Calculated properties

ScCu2 in I4/mmm by DFT-r2SCAN => volume per atom 14.8 Å³ per atom
Y2Ni3CuSn4 in P-4m2 by DFT-r2SCAN => volume per atom 19.3 Å³ per atom